DFT results

formula & case & functional & quadrupole coupling eQVzz/h of ²⁷Al [MHz] & net spin on the atom (in its Voronoi cell) [electrons] \\
\hline
wurtzite AlN & C_N–Zr_Al pair, charge -1, spin 1/2, about Cs symmetry, nucleus: Al with 4 N at 1.86 to 1.91 Å, 3.01 Å from the atom with the most spin & DD-PBE0 on HSE06 geometries & -2.15 & 0.018 \\